| compound | symmetry | case | theory | result | experiment |
|---|---|---|---|---|---|
| Nb3Mo5 | P4/mmm, #123 | - | r2SCAN | calculated bandgap 0.00 eV | - |
| FeNb3Se10 | Pm, #6 | - | r2SCAN+rVV10 | D_calc 6.13 g/cm^3; ΔE vs. competing phases 33 meV/atom; cohesion energy 4.43 eV/atom; Fermi-level density of states 0.15 per eV per atom | FeNb3Se10 (P21/m): density = 6.15 g/cm³ |
| Cs3AcF6 | P21/c, #14 | - | r2SCAN | incompressibility 25 GPa | - |
| ZrTi3In2N2 | P3m1, #156 | - | r2SCANh | maximum atomic magnetic moment μ_max 0.09 Bohr magnetons; spontaneous magnetization 0.03 T | - |
| NaAg7Ta4Nb4O24 | I4mm, #107 | - | HSE06 | magnetic moment 0.00 μB per atom | - |
| LaBi3Te6 | R3m, #160 | - | HSE06 | calculated min. direct gap 1.22 eV; calculated Eg (with SOC) 0.23 eV; D_calc 6.85 g/cm^3; ΔE vs. competing phases 46 meV/atom | - |
| GaSi31O64 | C2, #5 | - | r2SCAN | D_calc 2.35 g/cm^3; ΔE vs. competing phases 32 meV/atom; cohesion energy 6.38 eV/atom | - |
| RbPbBr3(021) surface | Cmcm, #63 | - | r2SCAN+rVV10 | surface formation energy 0.29 J m⁻² | - |
| MgMnO3 ilmenite | - | ion: O, by: vacancy, directions: 1 | a learned potential (on structures that it relaxed and DFT didn't) | MLIP migration energy for vacancy-mediated O diffusion along the most favorable pathway 1.32 eV | - |
| BaMg8Hg15Cd8S32 | I-4, #82 | - | HSEsol | mean atomic volume 24.6 Å³ per atom | - |
| AgCdInSe3 | Cc, #9 | - | r2SCAN+rVV10 | D_calc 5.68 g/cm^3; ΔE vs. competing phases 11 meV/atom; cohesion energy 3.11 eV/atom | - |
| Sc6Ni2In | Immm, #71 | - | r2SCAN | mean atomic volume 20.5 Å³ per atom | - |
| DyMn2SiC | Cmcm | - | r2SCAN | modulus of rigidity 88 GPa; E 213 GPa | - |
| LaSbS3 | P21/c | - | r2SCAN+D4 | surface V_S formation energy 1.82 eV | - |
| Pd2Cu3(110) surface | P4/mmm, #123 | - | the study of adsorption in HSE06 (starting from r2SCAN's structures) | hydrogen adsorption energy calculated with the HSE06 hybrid functional -0.56 eV; ΔE_ads(CO) at the HSE06 level -1.569 eV; atomic hydrogen adsorption energy minus CO adsorption energy with the HSE06 hybrid functional 1.00 eV | - |
| Co2NbSi | Fm-3m, #225 | - | r2SCAN | maximum atomic magnetic moment μ_max 1.41 Bohr magnetons; spontaneous magnetization 0.68 T; magnitude of the spin polarisation of the Fermi-level density of states 80 %; FM stabilisation energy against the most favourable competing order 103 meV per magnetic atom | - |